{"formula": "amorphous SiO₂ at a coverage of 4.1 OH/nm² after conversion of one O-H* site to O-Mo(NᵗBu)₂(NMe₂)* by Mo(NᵗBu)₂(NMe₂)₂ with release of HNMe₂", "case": "reaction Mo(NtBu)2(NMe2)* + H2 → MoH(NtBu)2* + HNMe2, surface cell area 1.45 nm², p = 10 Pa", "xc": "transition-state theory on ωB97M-V//r2SCAN+rVV10", "remark": "not checked against measurements; one patch of a glass that a learned potential made; the slab has a lower form", "log10 of the net rate per site in s⁻¹, ignoring competing reactions (150 °C)": -12.9, "log10 of the net rate per site in s⁻¹, ignoring competing reactions (250 °C)": -9.9, "log10 of the net rate per site in s⁻¹, ignoring competing reactions (350 °C)": -7.9, "log10 of the net rate per site in s⁻¹, ignoring competing reactions (450 °C)": -6.4}
{"formula": "gaseous Sc(NCO)3⁻", "case": "doublet, anion of: tris(isocyanato)scandium", "xc": "ωB97X-D3(BJ)", "Hirshfeld charge on the Sc atom [e]": 0.52, "Hirshfeld charge on each isocyanato ligand [e]": -0.51, "Hirshfeld spin population on the Sc atom": 0.92, "Hirshfeld spin population on each isocyanato ligand": 0.03}
{"formula": "aqueous conversion of [Cu(C2H3N3)(H2O)2]⁺ (distorted T-shaped, singlet, ligand bound by 1 ring N, protonated at ring N) to [Cu(C2H3N3)(H2O)]⁺ (linear, singlet, ligand bound by 1 ring N, protonated at ring N)", "case": "balanced by liquid water; ligand, in any protonation state: 1,2,4-triazole", "xc": "LC-ωPBE-D3(BJ)/SMD//B3LYP-D4 with no outer waters", "remark": "not checked against measurements", "standard Gibbs energy change at 25 °C [kJ/mol]": -3.9}
{"formula": "gas-phase electron–SiF₂(SH) collision process yielding the SiF(SH)⁺ fragment ion, a neutral F atom and 2 free electrons", "xc": "ωB97M-V//ωB97X-D3(BJ)", "remark": "not checked against measurements", "thermochemical threshold energy at 0 K [eV]": 13.87}
{"formula": "Si vacancy near the interface of coherently strained Si₀.₇₅Ge₀.₂₅ on a Si(001) substrate", "case": "7.6 Å from interface 1 on the Si₀.₇₅Ge₀.₂₅ side, at a site with 1 Ge and 3 Si nearest neighbours", "xc": "TASK", "remark": "one site in one model; the same calculation in HSE06 missed its lab check", "effective correlation energy U (charge +1) [eV]": 0.00, "effective correlation energy U (charge 0) [eV]": 0.71, "effective correlation energy U (charge -1) [eV]": 0.15}
{"formula": "SiHF₂* dissociation to SiF₂* + H* over the Ru/Si-terminated CsCl-type RuSi(110) slab", "xc": "rev-vdW-DF2", "remark": "not checked against measurements", "reaction energy (each species adsorbed separately) [eV]": 0.17}
{"formula": "In-Ga-Zn oxide (amorphous, 1:1:4 metal atomic ratio)", "case": "O atom (bonded to 1 In, 1 Ga and 1 Zn; 3.95 Å from the defect) at interstitial H (charge -1; as a hydroxyl; nearest metals In at 2.4 Å, Zn at 2.5 Å, In at 2.6 Å, Zn at 2.6 Å and Ga at 3.5 Å)", "xc": "r²SCAN", "remark": "not checked against measurements; a learned potential made the glass; it may ionize in a larger cell; metals trap two of the electrons, and in HSE06 such forms are almost never as stable as charge +1; without the cell's charged background, about 0.2 eV higher per unit of positive charge; with the core hole its sign may differ", "initial-state O 1s binding-energy shift (relative to its element's mean in the defect-free film) [eV]": -0.25, "initial-state O 1s binding-energy shift (relative to the same atom without the defect) [eV]": -0.01}
{"formula": "HfO₂ in space group Pca2₁ (No. 29)", "case": "(101)-oriented layer strained biaxially by +1%, whole-crystal polarization flip where former spacer layers turn polar and former polar layers turn into spacers", "xc": "r²SCAN", "remark": "the same calculation in r2SCAN+rVV10 missed its lab check; real films switch at far lower fields", "intrinsic coercive field from the path's steepest slope (forward) [MV/cm]": 14.3, "intrinsic coercive field from the path's steepest slope (backward) [MV/cm]": 14.1}
{"formula": "amorphous In-Ga-Zn oxide (In:Ga:Zn = 2:3:1)", "case": "Zn atom (bonded to 3 O; to 4 O without the defect; 2.48 Å from the defect) at an O vacancy holding one H (charge +1; as H on metal; the missing O was bonded to 2 In, 1 Ga and 1 Zn; nearest metals Ga at 1.8 Å, In at 2.1 Å, Zn at 2.5 Å, In at 2.5 Å and In at 3.6 Å)", "xc": "r²SCAN", "remark": "not checked against measurements; a learned potential made the glass; without the cell's charged background, about 0.2 eV higher per unit of positive charge; with the core hole its sign may differ", "initial-state Zn 1s binding-energy shift (relative to its element's mean in the defect-free film) [eV]": 0.83, "initial-state Zn 1s binding-energy shift (relative to the same atom without the defect) [eV]": 0.55}
{"formula": "the reaction CH3NH2* → CH2NH2* + H* on Ru(0001)", "xc": "r2SCAN+rVV10//rev-vdW-DF2", "remark": "the same calculation in rev-vdW-DF2 missed its lab check", "activation barrier from the adsorbed reactant [eV]": 0.69, "energy of the transition state relative to the gas-phase reactant [eV]": -0.83}
{"formula": "bare TiN(100)", "case": "trimethylindium adsorbed, 1.16 nm² cell", "xc": "optB88-vdW//r2SCAN+rVV10", "remark": "not checked against measurements", "molecular adsorption energy (negative if bound) [eV]": -1.27}
{"formula": "low-k organosilicate glass (SiCOH) with a 2:3 CH3:Si ratio (Si₂₇C₁₈O₄₅H₅₄ supercell)", "case": "reaction Si-O + H2O → Si-OH + H-O of one molecule with one Si-O bond, initial state with the molecule next to one 1.63 Å bond chosen for a low-lying TS, where the attacked Si has 4 O neighbors and the leaving O has 2 Si, at 126° to that bond", "xc": "r2SCAN+rVV10", "remark": "the glass is a bond-switching model", "distance from the attacked Si to the leaving O [Å]": 1.63, "distance from the attacked Si to the molecule's O [Å]": 4.30, "distance from the molecule's O to the transferred H [Å]": 0.97, "distance from the leaving O to the transferred H [Å]": 2.14}
{"formula": "interstitial O₂ in amorphous InGaZnO_x (In:Ga:Zn = 5:1:3)", "case": "cavity-adjacent position occupied in the 0 charge state by spin-triplet O₂, both O atoms uncoordinated by metal", "xc": "DD-PBE0", "remark": "a learned potential made the glass; not checked against measurements, and a related check on crystals missed; one site in one model", "effective correlation energy U [eV]": 0.40}
{"formula": "W (110), bare", "case": "reaction CF3C2H4SH → C3H4F3S* + H* (by C-H scission), surface cell area 1.13 nm², p = 10 Pa", "xc": "transition-state theory on optB88-vdW//r2SCAN+rVV10", "remark": "r2SCAN+rVV10 missed its lab check on sticking probabilities; with estimated vibrations", "log10 of the net rate per site in s⁻¹, ignoring competing reactions (150 °C)": 4.1, "log10 of the net rate per site in s⁻¹, ignoring competing reactions (250 °C)": 4.3, "log10 of the net rate per site in s⁻¹, ignoring competing reactions (350 °C)": 4.3, "log10 of the net rate per site in s⁻¹, ignoring competing reactions (450 °C)": 4.1}
{"formula": "gaseous RhF2", "case": "name: rhodium difluoride", "xc": "ωB97X-D3(BJ)", "Rh-F distance (center to ligand) [Å]": 1.848, "F-Rh-F angle [degrees]": 180}
{"formula": "wurtzite Al0.75Sc0.25N with O on 6.25% of the anion sites and compensating vacancies on 2.08% of the cation sites", "case": "(0001) film at -1% biaxial strain, one quasi-random Al35Sc12N45O3 cell", "xc": "r²SCAN", "remark": "the same calculation in r2SCAN+rVV10 missed its lab check", "electromechanical coupling kt² [%]": 10.0}